First-principles data

Task: estimate the DD-RSH-CAM result for Cd on Zr's site in PbZrO3 (Pbam) (remark: a further charge may be stable).
Answer: most positive stable charge 0.00 e and lowest charge state that is stable -2 e

Q: What does RPBE//rev-vdW-DF2 give for the reaction Mo(PF3)6* → Mo(PF3)5* + PF3* on Mo(110) precovered with 4.6 H per nm² (1.75 nm² cell) (remark: only an estimate, as no saddle converged; it binds differently on the clean surface; the clean surface's value is doubtful)?
A: The change in transition-state energy from the clean surface, with both energies relative to the gas is -1.35 eV.

Q: What does transition-state theory on HSE06-D3(BJ)//r2SCAN+rVV10 with a ωB97M-V cluster correction give for the etch step (*Ge)(*Si)GeCl2 + Cl(g) → (*Si)GeCl3 + *Ge• (Cl• breaking the Ge-Ge back bond; once the site has reacted with 1 Cl2) on Si₀.₅Ge₀.₅(100)-2×1 capped with one Cl per dimer atom (at a site where one Ge atom starts bonded to Cl at 2.18, Cl at 2.27, Si at 2.44, Ge at 2.53 Å, 1.22 nm² cell) (remark: r2SCAN+rVV10 missed its lab check on barriers; includes the strain of a crowded layer; one random arrangement of the alloy; semilocal DFT tends to lower or remove radicals' barriers; the saddle may be that of another motion)?
A: The log10 k (k in s⁻¹) at 25 °C, starting from the adsorbed state is 10.3 and the log10 k (k in s⁻¹) at 250 °C, starting from the adsorbed state is 11.1.

Q: What does DFT (r2SCAN) give for grain-boundary Pd in fcc Cu (Σ9 asymmetric tilt, planes (111)/(-1-15), axis [1-10]) (1.00 nm² per solute atom) (remark: only its sign was checked against measurements)?
A: The Δ(2γ_int) per solute atom in the Rice-Wang model, solute at its most stable site on either fracture surface (negative = embrittling) is 0.01 eV and the Δ(2γ_int), solute at its most stable site on either fracture surface is 0.00 J/m².

Q: What does r2SCAN+rVV10 give for a wurtzite-type Al₀.₇₅Y₀.₂₅N(0001) capacitor with C-terminated TaC(111) electrodes at zero bias (8-cation-plane alloy slab with ordered zigzag chains of the minor cation, TaC in the NaCl structure epitaxially strained to the slab, atomically abrupt contacts, no domain walls) (remark: the same calculation in HSE06 missed its lab check; the electrode is strained by up to 6.2%)?
A: The E_C − E_F at the interface that the polarisation points away from is 1.19 eV, the electron barrier height for polarization directed toward the interface is 2.12 eV, the φ_Bp at the interface where P points from the electrode into the film is 2.10 eV and the hole barrier Φ_h at the interface with positive bound polarization charge is 1.17 eV.

Task: estimate the B3LYP-D4/C-PCM result for the first transition state for Ga–N bond cleavage in GaCl₂(H₂O)-NHGa(OH)₂(H₂O) (GaN cluster model) by HCl in water (3 further explicit waters, etchant at 1 mol/L, its parts already together, a path on which the metal first binds the new group; at this point: Ga-Cl forms).
Answer: Ga–N distance to the leaving group 1.962 Å, imaginary frequency magnitude 89 cm-1, forming Ga–Cl bond distance 2.829 Å and ∠(incoming group···central atom–leaving group) 82 degrees

Task: estimate the hybrid DFT (HSE06) result for Ga on Al's site next to interstitial O in alpha-Al2O3 (R-3c) (charge -1, spin 1/2, about C1 symmetry, nucleus: Ga with 6 O at 1.90 to 2.15 Å, part of the defect, 4.08 Å from the atom with the most spin) (remark: this charge is never the stable one; the isotropic part lacks core polarization).
Answer: ⁶⁹Ga A-tensor eigenvalue of least magnitude -38.6 MHz, ⁶⁹Ga A-tensor eigenvalue of intermediate magnitude -47.4 MHz and largest-magnitude principal value of the ⁶⁹Ga hyperfine tensor -47.9 MHz

Q: What does LAK on r2SCAN geometries give for an O atom (bonded to 3 Ga; 3.12 Å from the defect) at an O vacancy (charge 0; the missing O was bonded to 3 Ga and 1 Zn; nearest metals Ga at 1.6 Å, Ga at 1.8 Å, Ga at 2.1 Å, Zn at 2.7 Å and Ga at 3.5 Å) in amorphous Ga-Zn oxide (Ga:Zn = 5:1) (remark: such values missed their lab check; a learned potential made the glass)?
A: The ¹⁷O QCC (C_Q) is 5.00 MHz.

Task: estimate the r2SCAN+rVV10 result for the reaction WF5* → WF4* + F* (further dissociation; following WF6 → WF5* + F*; the grafted W is bonded to one Pt of the surface) on uncovered Pt(111) surface (1.07 nm² supercell) (remark: its electronic state is in doubt).
Answer: ΔZPE‡ 0.00 eV and ZPE(final state) − ZPE(initial state) 0.00 eV

Task: estimate the LAK on r2SCAN geometries result for an O atom (bonded to 3 Ga at 1.84 to 1.98 Å) in amorphous In-Ga oxide (In:Ga = 1:2) (defect-free, quenched sample 7) (remark: such values missed their lab check; a learned potential made the glass).
Answer: ¹⁷O QCC (C_Q) 4.95 MHz

Q: What does DFT (PBEsol) give for Ir(111)-supported Sn3 cluster (not reacted with the substrate) (remark: the same calculation in r2SCAN+rVV10 missed its lab check)?
A: The energy of the heaped or upright form relative to the flat-lying form is 2.44 eV.

Task: estimate the LAK on r2SCAN geometries result for an O atom (bonded to 1 In, 1 Ga and 2 Zn at 1.86 to 2.29 Å) in a-In–Ga–Zn–O with cation ratio In:Ga:Zn = 2:3:1 (quenched sample no. 5, free of defects) (remark: such values missed their lab check; a learned potential made the glass).
Answer: ¹⁷O QCC (C_Q) 1.85 MHz